formula  symmetry  case  theory  result
Au1 Cu6 Sn1  P-6m2, hexagonal  -  GAM  electronic DOS in a window of about ±0.2 eV centered on the Fermi energy 0.318 states/eV per atom
Sb1 Ti3  Pm-3n, cubic  -2.4% biaxial (001) strain at constant perpendicular cell length  revTPSS  electronic DOS in a window of about ±0.2 eV centered on the Fermi energy 1.588 states/eV per atom
Cu2 Hg1 Pb1 S3 Se1  Cm, monoclinic  -  PBEsol  electronic DOS in a window of about ±0.2 eV centered on the Fermi energy 0.285 states/eV per atom
S4 Sc3  C2/m, monoclinic  -2.25% biaxial (010) strain at constant perpendicular cell length  r²SCAN  electronic DOS in a window of about ±0.2 eV centered on the Fermi energy 0.279 states/eV per atom; strain energy per atom 12.19 meV atom⁻¹; direction-averaged in-plane stress σip (positive for tension) -4.309 GPa
Cd1 Cu2 Ge1 Se2 Te2  Fmm2, orthorhombic  -  PBEsol  electronic DOS in a window of about ±0.2 eV centered on the Fermi energy 0.069 states/eV per atom
Ag1 In2 Ni3 Zr2  P-4m2, tetragonal  uniaxial [001] strain of -3%  r²SCAN  electronic DOS in a window of about ±0.2 eV centered on the Fermi energy 0.636 states/eV per atom; uniaxial tensile stress (negative in compression) -2.182 GPa
W2Ge3  C2/m  -  EV93  electronic DOS in a window of about ±0.2 eV centered on the Fermi energy 0.415 states/eV per atom
beta-MoGe2  -  uniaxial [110] strain of -0.8%  LDA (VWN)  electronic DOS in a window of about ±0.2 eV centered on the Fermi energy 0.255 states/eV per atom; mean Fermi velocity ⟨vF⟩ 3.899 10⁵ m/s
SrCu3  R-3m  -  HSE12s  electronic DOS in a window of about ±0.2 eV centered on the Fermi energy 0.317 states/eV per atom; mean Fermi velocity ⟨vF⟩ 7.890 10⁵ m/s
YGe3  Cmcm  at 8 GPa  vdW-DF-cx  electronic DOS in a window of about ±0.2 eV centered on the Fermi energy 0.290 states/eV per atom
Sb1 Sr1 Zr1  I4/mmm, tetragonal  +3.6% biaxial (001) strain at constant perpendicular cell length  r²SCAN  electronic DOS in a window of about ±0.2 eV centered on the Fermi energy 0.929 states/eV per atom; strain energy per atom 26.50 meV atom⁻¹; direction-averaged in-plane stress σip (positive for tension) 3.774 GPa
B2 TiRu  Pm-3m  +6.75% shear strain between [110] and [001]  HSE06  electronic DOS in a window of about ±0.2 eV centered on the Fermi energy 0.153 states/eV per atom; mean Fermi velocity ⟨vF⟩ 8.551 10⁵ m/s